compound & symmetry & functional & energy of formation [eV/atom] \\
\hline
TaNO & C2/m & GGA-PBEsol & -2.00 \\
GaAl5PAs5 & Pm, #6 & PET-OMat-S (machine-learned potential) & -0.48 \\